* Rb2OsO4 (space group C2/m): r2SCAN density 5.25 g/cm3, atomisation energy per atom 4.44 eV/atom
* Lu2MoO6 (space group I-42m): r2SCAN density 7.36 g/cm3, decomposition energy (negative if stable) 65 meV atom⁻¹, atomisation energy per atom 6.54 eV/atom
* F2HNa (space group P6_3/mmc): optB86b-vdW density 1.83 g/cm3, decomposition energy (negative if stable) 261 meV atom⁻¹; vs measured: F2HNa (R-3m): density 2.14 g/cm³
* Mg2N5U2 (space group Cmmm): PBE density 7.13 g/cm3, atomisation energy per atom 5.67 eV/atom, DOS at the Fermi level 0.52 per eV per atom